orthorhombic S<sub>4</sub>Y<sub>6</sub>Zn in #63 / DFT-r2SCAN / width of hyperbolic range: 0.00 eV / mean interband ε2 from 800 to 2500 nm: 30
Cu5ZnGa2 in I4/mmm / DFT-r2SCAN / width of hyperbolic range: 0.00 eV / mean interband ε2 from 800 to 2500 nm: 23
Pd4CuZn8 in Pmm2 / DFT-r2SCAN / width of hyperbolic range: 0.00 eV / mean interband ε2 from 800 to 2500 nm: 41
monoclinic Hf<sub>5</sub>Sc<sub>2</sub>Zr<sub>4</sub> in #12 / DFT-r2SCAN / width of hyperbolic range: 0.00 eV / mean interband ε2 from 800 to 2500 nm: 39
tetragonal AlGa<sub>4</sub>La<sub>2</sub>Pt<sub>3</sub> in #115 / DFT-r2SCAN / width of hyperbolic range: 0.00 eV / mean interband ε2 from 800 to 2500 nm: 32
tetragonal ordered Ba<sub>0.5</sub>Sr<sub>0.5</sub>RhSn in #99 / DFT-r2SCAN / width of hyperbolic range: 0.00 eV / mean interband ε2 from 800 to 2500 nm: 16
tetragonal GeRhSi<sub>2</sub>Sr in #107 / DFT-r2SCAN / width of hyperbolic range: 0.00 eV / mean interband ε2 from 800 to 2500 nm: 50
tetragonal CaPd<sub>5</sub>Zr<sub>4</sub> in #123 / DFT-r2SCAN / width of hyperbolic range: 0.00 eV / mean interband ε2 from 800 to 2500 nm: 44
monoclinic IrMg<sub>3</sub>Zn<sub>2</sub> in #10 / DFT-r2SCAN / width of hyperbolic range: 0.00 eV / mean interband ε2 from 800 to 2500 nm: 46
monoclinic Ca<sub>5</sub>Mg<sub>4</sub> in #12 / DFT-r2SCAN / width of hyperbolic range: 0.00 eV / mean interband ε2 from 800 to 2500 nm: 29
rhombohedral Au<sub>4</sub>BaCa<sub>2</sub>Mg in #166 / DFT-r2SCAN / width of hyperbolic range: 0.00 eV / mean interband ε2 from 800 to 2500 nm: 36
tetragonal Mn<sub>2</sub>Ni<sub>9</sub>Zn in #123 / DFT-r2SCAN / width of hyperbolic range: 0.00 eV / mean interband ε2 from 800 to 2500 nm: 39
orthorhombic Al<sub>2</sub>In<sub>2</sub>Sr<sub>3</sub> in #71 / DFT-r2SCAN / width of hyperbolic range: 0.00 eV / mean interband ε2 from 800 to 2500 nm: 20
tetragonal CCaPdRh<sub>2</sub> in #123 / DFT-r2SCAN / width of hyperbolic range: 0.00 eV / mean interband ε2 from 800 to 2500 nm: 28
hexagonal Al<sub>3</sub>Hf<sub>5</sub>N in #193 / DFT-r2SCAN / width of hyperbolic range: 0.00 eV / mean interband ε2 from 800 to 2500 nm: 30
tetragonal Mo<sub>4</sub>Nb<sub>5</sub>Ru in #123 / DFT-r2SCAN / width of hyperbolic range: 0.00 eV / mean interband ε2 from 800 to 2500 nm: 53
tetragonal CNi<sub>2</sub>RuZn in #123 / DFT-r2SCAN / width of hyperbolic range: 0.00 eV / mean interband ε2 from 800 to 2500 nm: 38
tetragonal La<sub>2</sub>Pd<sub>3</sub>SnZn<sub>4</sub> in #115 / DFT-r2SCAN / width of hyperbolic range: 0.00 eV / mean interband ε2 from 800 to 2500 nm: 39
tetragonal Pd<sub>2</sub>ScZr<sub>2</sub> in #127 / DFT-r2SCAN / width of hyperbolic range: 0.00 eV / mean interband ε2 from 800 to 2500 nm: 50
tetragonal MgNiPt<sub>2</sub> in #139 / DFT-r2SCAN / width of hyperbolic range: 0.00 eV / mean interband ε2 from 800 to 2500 nm: 33
monoclinic Mo<sub>6</sub>Nb<sub>2</sub>V<sub>3</sub> in #12 / DFT-r2SCAN / width of hyperbolic range: 0.00 eV / mean interband ε2 from 800 to 2500 nm: 51
rhombohedral Al<sub>4</sub>Mg<sub>3</sub> in #166 / DFT-r2SCAN / width of hyperbolic range: 0.00 eV / mean interband ε2 from 800 to 2500 nm: 59
hexagonal Al<sub>3</sub>LaRh<sub>2</sub> in #191 / DFT-r2SCAN / width of hyperbolic range: 0.00 eV / mean interband ε2 from 800 to 2500 nm: 38
tetragonal CdHf<sub>2</sub> in #139 / DFT-r2SCAN / width of hyperbolic range: 0.00 eV / mean interband ε2 from 800 to 2500 nm: 34
monoclinic As<sub>2</sub>La<sub>6</sub>S<sub>3</sub>Sb in #12 / r²SCAN+rVV10 / width of hyperbolic range: 0.00 eV / mean interband ε2 from 800 to 2500 nm: 3.0
tetragonal BaCu<sub>4</sub>Zn<sub>9</sub> in #140 / DFT-r2SCAN / width of hyperbolic range: 0.00 eV / mean interband ε2 from 800 to 2500 nm: 51
ZrCu4ZnAl2 in R-3m / DFT-r2SCAN / width of hyperbolic range: 0.00 eV / mean interband ε2 from 800 to 2500 nm: 33
orthorhombic IrRuV<sub>6</sub> in #38 / DFT-r2SCAN / width of hyperbolic range: 0.00 eV / mean interband ε2 from 800 to 2500 nm: 61
Sc5ZnIn3 in P63/mcm / DFT-r2SCAN / width of hyperbolic range: 0.00 eV / mean interband ε2 from 800 to 2500 nm: 44
orthorhombic AuCa<sub>6</sub>Pt in #38 / DFT-r2SCAN / width of hyperbolic range: 0.00 eV / mean interband ε2 from 800 to 2500 nm: 32
orthorhombic Au<sub>2</sub>Ga<sub>2</sub>Mg<sub>3</sub> in #65 / DFT-r2SCAN / width of hyperbolic range: 0.00 eV / mean interband ε2 from 800 to 2500 nm: 47
rhombohedral Mg<sub>2</sub>Ni<sub>3</sub>P in #166 / DFT-r2SCAN / width of hyperbolic range: 0.00 eV / mean interband ε2 from 800 to 2500 nm: 36